Crystal	System	Functional	Remark	Base-10 logarithm of the per-site net rate in s⁻¹ at 150 °C, assuming no competing reactions	Base-10 logarithm of the per-site net rate in s⁻¹ at 250 °C, assuming no competing reactions	Base-10 logarithm of the per-site net rate in s⁻¹ at 350 °C, assuming no competing reactions
SiOCH, modeled as methylated amorphous SiO₂ with 2.8 Si-CH₃ and 1.4 OH per nm²	reaction [C8H18O3P]* + Ru(tmm)(CO)3 → [C8H18O3P]Ru(tmm)(CO)2* + CO (Ru(tmm)(CO)3 = tricarbonyl(trimethylenemethane)ruthenium) at a full inhibitor layer of octylphosphonic acid (bound by OctPO3H2 + OH* → PC8H18O3* + H2O; 0.7 per nm²), 1.45 nm² slab cell, gas phase at 10 Pa	transition-state theory on ωB97M-V//r²SCAN+rVV10	not checked against measurements; an unconfirmed saddle; one patch of a glass that a learned potential made; the separated products may be too high; the slab may have a lower form; with estimated vibrations	-15.1	-12.4	-10.4